DFT results

With HSE06 hybrid DFT, we obtain for interstitial H near the interface of pseudomorphic Ge on Si(001) (2.7 Å into the Si from interface 1, bonded to 1 Ge + 1 Si at charge +1, bonded to 1 Si at charge -1) (remark: one site in one model) a M_tot (spin) for charge state -1 of 0.00 μ_B, a d_min of the H atom (bond to Si, q = -1) of 1.653 Å and an IAO-based partial atomic charge on H at total charge -1 of -0.23 e.
Calculations on a Ga vacancy with added H near the interface of amorphous Al2O3 on amorphous InGa3Zn2O8 (2.2 Å into the amorphous InGa3Zn2O8 from interface 1) with HSE06 hybrid DFT (remark: one site in one model; the defect moves or rebonds away from this site) yield a M_tot (spin) for charge state -2 of 0.00 μ_B, a d_min of the H atom (bond to O, q = -2) of 0.965 Å and an IAO-based partial atomic charge on H at total charge -2 of 0.41 e.
With HSE06 hybrid DFT, we obtain for O vacancy near the amorphous HfO2/amorphous InGa3Zn2O8 interface (z = 0.7 Å into a-InGa3Zn2O8 (z = 0 at interface 2), bonding neighbors: 1 Ga, 1 Hf, 1 Zn) (remark: one site in one model) a M_tot (spin) for charge state 0 of 0.00 μ_B and a minimum cross-vacancy Ga-Zn distance, q = 0 of 3.05 Å.
With HSE06 hybrid DFT, we obtain for a Si dangling bond (backed by two N and one O) near the interface of Si4O5N2 on Si(001) (1.9 Å into the amorphous Si4O5N2 from interface 1) (remark: one site in one model) a M_tot (spin) for charge state 0 of 1 μ_B, a d_min of the Si atom (bond to O, q = 0) of 1.629 Å, an IAO-based partial atomic charge on Si at total charge 0 of 1.22 e and a highest Hirshfeld atomic spin density, on Si, q = 0 of 0.62 μ_B.
Calculations on O vacancy near the amorphous HfO2/amorphous In3GaZn2O8 interface (z = 0.4 Å into a-HfO2 (z = 0 at interface 1), bonding neighbors: 2 Hf, 1 In, 1 Zn) with HSE06 hybrid DFT (remark: one site in one model) yield a M_tot (spin) for charge state +2 of 0.00 μ_B and a minimum cross-vacancy Zn-In distance, q = +2 of 3.26 Å.
Calculations on Sn at the S site of monolayer PdS2 in the pentagonal phase (free-standing) with HSE06 hybrid DFT (remark: such sites, shapes and spins missed their lab check) yield a N_↑ − N_↓ (q = +1) of 1 μ_B, a minimum Sn–S distance for defect charge +1 of 2.34 Å, a Bader charge of the Sn atom in charge state +1 of 1.11 e, a N_↑ − N_↓ (q = 0) of 0.0 μ_B, a minimum Sn–S distance for defect charge 0 of 2.37 Å and a Bader charge of the Sn atom in charge state 0 of 1.10 e.
Calculations on the hydrogen–oxygen-vacancy complex in the vicinity of the Si(001)–Al2O3 interface (0.2 Å into the amorphous Al2O3 from interface 1, the upper (001) face of Si against Al2O3) with HSE06 hybrid DFT (remark: one site in one model; its depth differs with its charge) yield a M_tot (spin) for charge state -1 of 0.00 μ_B, a d_min of the H atom (bond to Al, q = -1) of 1.74 Å and an IAO-based partial atomic charge on H at total charge -1 of -0.23 e.
Calculations on Ir_W in free-standing monolayer 2H-WSe2 with HSE06 hybrid DFT (remark: such sites, shapes and spins missed their lab check) yield a N_↑ − N_↓ (q = 0) of 1 μ_B, a minimum Ir–Se distance for defect charge 0 of 2.44 Å, a Bader charge of the Ir atom in charge state 0 of 0.02 e, a N_↑ − N_↓ (q = -1) of 0.0 μ_B, a minimum Ir–Se distance for defect charge -1 of 2.41 Å and a Bader charge of the Ir atom in charge state -1 of -0.04 e.
Calculations on an adatom of Ti on the S face on free-standing monolayer MoSSe (Janus 2H) with HSE06 hybrid DFT (remark: such sites, shapes and spins missed their lab check) yield a N_↑ − N_↓ (q = +2) of 2 μ_B, a minimum Ti–S distance for defect charge +2 of 2.44 Å, a height of the Ti atom above the outermost atomic plane (q = +2) of 1.54 Å, a Bader charge of the Ti atom in charge state +2 of 1.43 e, a N_↑ − N_↓ (q = +1) of 3 μ_B and a minimum Ti–S distance for defect charge +1 of 2.44 Å.
Calculations on Br on S's site in free-standing monolayer 1T-HfS2 with HSE06 hybrid DFT (remark: a carrier spreads over the cell; such sites, shapes and spins missed their lab check) yield a N_↑ − N_↓ (q = 0) of 1 μ_B, a minimum Br–Hf distance for defect charge 0 of 2.85 Å and a Bader charge of the Br atom in charge state 0 of -0.66 e.
Calculations on a normal Si-Si bond near the interface between nitrided SiO2 and Si(001) (Δz = 1.1 Å into Si from interface 2, bonded to 1 O, 3 Si) with HSE06 hybrid DFT (remark: one site in one model) yield a M_tot (spin) for charge state 0 of 0.00 μ_B and a shortest Si···Si separation across the vacancy, charge state 0 of 2.34 Å.
Calculations on a Si vacancy near the interface of coherently strained Si0.5Ge0.5 on a Si(001) substrate (d = 2.0 Å into Si from interface 1, 4 bonded Si neighbours) with HSE06 hybrid DFT (remark: one site in one model) yield a M_tot (spin) for charge state -2 of 0.00 μ_B and a shortest Si···Si separation across the vacancy, charge state -2 of 2.54 Å.
With HSE06 hybrid DFT, we obtain for interstitial H at the interface between SiO2 and Si0.75Ge0.25(110) strained to the Si lattice (in Si0.75Ge0.25, 0.6 Å from interface 2, bonds to 2 Si in charge state +1, to 1 Si in charge state -1) (remark: one site in one model) a M_tot (spin) for charge state +1 of 0.00 μ_B, a d_min of the H atom (bond to Si, q = +1) of 1.598 Å and an IAO-based partial atomic charge on H at total charge +1 of -0.14 e.
Calculations on V_N near the Si2N2O/Si(001) interface (d = 0.4 Å into Si from interface 2, 3 bonded Si neighbours) with HSE06 hybrid DFT (remark: one site in one model; the carrier is trapped on other atoms nearby) yield a M_tot (spin) for charge state +2 of 1 μ_B, a shortest Si···Si separation across the vacancy, charge state +2 of 2.42 Å and a highest Hirshfeld atomic spin density, on Si, q = +2 of 0.47 μ_B.
With HSE06 hybrid DFT, we obtain for an As dangling bond (backed by one As, one Ga and one In) with added OH near the interface of Al2O3 on As-terminated In0.5Ga0.5As(001) (0.9 Å below the upper Al2O3/As-terminated In0.5Ga0.5As(001) interface (interface 1), in the In0.5Ga0.5As) (remark: one site in one model; the passivant doesn't stay bonded at the defect; the defect moves or rebonds away from this site) a M_tot (spin) for charge state -2 of 0.00 μ_B.
With HSE06 hybrid DFT, we obtain for a single Ti atom adsorbed on a suspended 2H-MoTe2 monolayer (remark: the same atoms are lower as another defect; the spin is unsure; may be a broken-symmetry spin state; such sites, shapes and spins missed their lab check) a N_↑ − N_↓ (q = 0) of 4 μ_B.
With HSE06 hybrid DFT, we obtain for Ni adatom on a freestanding 1T-phase SnS2 monolayer (remark: such sites, shapes and spins missed their lab check) a N_↑ − N_↓ (q = -1) of 1 μ_B, a minimum Ni–S distance for defect charge -1 of 2.23 Å, a height of the Ni atom above the outermost atomic plane (q = -1) of 0.19 Å and a Bader charge of the Ni atom in charge state -1 of 0.36 e.
With HSE06 hybrid DFT, we obtain for interstitial O near the a-HfO2/a-InGaZn4O7 interface (2.8 Å into the amorphous InGaZn4O7 from interface 1, bonded to 1 In + 1 O + 1 Zn at charge +1, bonded to 1 Ga + 3 Zn at charge -2) (remark: one site in one model; the defect moves or rebonds away from this site; its depth differs with its charge) a M_tot (spin) for charge state -1 of 1 μ_B, a d_min of the O atom (bond to Ga, q = -1) of 1.793 Å, an IAO-based partial atomic charge on O at total charge -1 of -1.14 e and a highest Hirshfeld atomic spin density, on O, q = -1 of 0.77 μ_B.
With HSE06 hybrid DFT, we obtain for V_N near the Si3N4/Si(001) interface (layer: amorphous Si3N4, distance from interface 2: 1.6 Å, bonded atoms: 3 Si) (remark: one site in one model) a M_tot (spin) for charge state -1 of 0.00 μ_B and a shortest Si···Si separation across the vacancy, charge state -1 of 2.50 Å.
With HSE06 hybrid DFT, we obtain for an O vacancy with added N near the interface of orthorhombic Hf0.5Zr0.5O2(100) on amorphous SiO2 (orthorhombic Hf0.5Zr0.5O2 side, distance to interface 1 = 0.3 Å) (remark: one site in one model; the passivant doesn't stay bonded at the defect) a M_tot (spin) for charge state +4 of 1 μ_B, a d_min of the N atom (bond to O, q = +4) of 1.127 Å, an IAO-based partial atomic charge on N at total charge +4 of 0.05 e and a highest Hirshfeld atomic spin density, on N, q = +4 of 0.46 μ_B.
Calculations on Fe interstitial impurity inside a free-standing trigonal-prismatic (2H) MoSe2 monolayer with HSE06 hybrid DFT (remark: the same atoms are lower as another defect; may be a broken-symmetry spin state; such sites, shapes and spins missed their lab check) yield a N_↑ − N_↓ (q = -1) of 1 μ_B.
Calculations on an N vacancy near the interface of Si3N4 deposited on the polar faces of GaN (Si3N4/GaN interface #1 (Ga-polar, (0001)), 5.5 Å on the amorphous Si3N4 side, bonded to 3 Si) with HSE06 hybrid DFT (remark: one site in one model; the defect moves or rebonds away from this site) yield a M_tot (spin) for charge state 0 of 1 μ_B, a shortest Si···Si separation across the vacancy, charge state 0 of 2.37 Å and a highest Hirshfeld atomic spin density, on Si, q = 0 of 0.28 μ_B.
Calculations on interstitial H near the SiO2/4H-SiC interfaces on both polar faces (0.6 Å into the amorphous SiO2 from interface 1, the Si face, (0001), of 4H-SiC against SiO2, bonded to 1 Si at charge +1, bonded to 1 Si at charge -1) with HSE06 hybrid DFT (remark: one site in one model) yield a M_tot (spin) for charge state -1 of 0.00 μ_B, a d_min of the H atom (bond to Si, q = -1) of 1.485 Å and an IAO-based partial atomic charge on H at total charge -1 of -0.12 e.
With HSE06 hybrid DFT, we obtain for oxygen-vacancy–nitrogen complex near the interface of an amorphous SiO2 film on amorphous InGaZnO4 (within non-crystalline SiO2, 0.3 Å from interface no. 1) (remark: one site in one model) a M_tot (spin) for charge state 0 of 1 μ_B, a d_min of the N atom (bond to Si, q = 0) of 1.733 Å, an IAO-based partial atomic charge on N at total charge 0 of -0.87 e and a highest Hirshfeld atomic spin density, on N, q = 0 of 0.77 μ_B.
With HSE06 hybrid DFT, we obtain for a Si vacancy with added H near the interface of HfO2/SiO2 on Si0.75Ge0.25(001) strained to Si (3.1 Å beneath interface 1 in Si0.75Ge0.25, upper (001) Si0.75Ge0.25–SiO2 interface) (remark: one site in one model) a M_tot (spin) for charge state +1 of 0.00 μ_B, a d_min of the H atom (bond to Si, q = +1) of 1.487 Å and an IAO-based partial atomic charge on H at total charge +1 of -0.09 e.
With r2SCAN meta-GGA, we obtain for an interstitial Cu atom in a-SiC:H with 42% H (q = 0 e, averaged over the simulation cells) (remark: the glass is a bond-switching model) a net magnetic moment (spin) before the hop of 1 μ_B, a first-neighbor distance of Cu at the starting point of the migration path of 1.74 Å and an E_strain(IS) of the amorphous host, migration of 2.61 eV.
With HSE06 hybrid DFT, we obtain for interstitial H near the a-HfO2/a-InGaZnO4 interface (site in a-InGaZnO4 at 1.9 Å from interface no. 1, coordinated by 1 O in the +1 state and by 1 O in the -1 state) (remark: one site in one model; its depth differs with its charge) a M_tot (spin) for charge state +1 of 0.00 μ_B, a d_min of the H atom (bond to O, q = +1) of 0.967 Å and an IAO-based partial atomic charge on H at total charge +1 of 0.38 e.
With HSE06 hybrid DFT, we obtain for La on Pt's site in free-standing monolayer 1T-PtSe2 (remark: such sites, shapes and spins missed their lab check) a N_↑ − N_↓ (q = +1) of 2 μ_B, a minimum La–Se distance for defect charge +1 of 2.95 Å, a Bader charge of the La atom in charge state +1 of 1.80 e, a N_↑ − N_↓ (q = 0) of 1 μ_B, a minimum La–Se distance for defect charge 0 of 2.95 Å and a Bader charge of the La atom in charge state 0 of 1.83 e.
Calculations on an O dangling bond (backed by one Hf) with Cl in place of the O near the interface of amorphous HfO2 on monolayer WSe2 (1.3 Å into the amorphous HfO2 from interface 1) with HSE06+D3(BJ) (remark: one site in one model) yield a M_tot (spin) for charge state 0 of 0.00 μ_B, a d_min of the Cl atom (bond to Hf, q = 0) of 2.38 Å and an IAO-based partial atomic charge on Cl at total charge 0 of -0.38 e.
Calculations on a Si dangling bond (backed by three Si) near the interface of Hf0.5Zr0.5O2/SiO2 on Si(001) (0.6 Å into the Si from interface 1, the upper (001) face of Si against SiO2) with HSE06 hybrid DFT (remark: one site in one model) yield a M_tot (spin) for charge state 0 of 1 μ_B, a length of the shortest bond formed by the Si atom, with Si, in the 0 charge state of 2.348 Å, an IAO-based partial atomic charge on Si at total charge 0 of -0.04 e and a highest Hirshfeld atomic spin density, on Si, q = 0 of 0.59 μ_B.
Calculations on an O vacancy with added N near the interface of amorphous Al2O3 on amorphous InGaZn4O7 (0.2 Å into the amorphous InGaZn4O7 from interface 2) with HSE06 hybrid DFT (remark: one site in one model) yield a M_tot (spin) for charge state +2 of 1 μ_B, a d_min of the N atom (bond to O, q = +2) of 1.36 Å, an IAO-based partial atomic charge on N at total charge +2 of -0.45 e and a highest Hirshfeld atomic spin density, on N, q = +2 of 0.70 μ_B.
Calculations on O vacancy near the amorphous HfO2/amorphous Al2O3 interface (layer: amorphous HfO2, distance from interface 2: 4.1 Å, bonded atoms: 3 Hf) with HSE06 hybrid DFT (remark: one site in one model) yield a M_tot (spin) for charge state 0 of 0.00 μ_B and a shortest Hf···Hf separation across the vacancy, charge state 0 of 3.49 Å.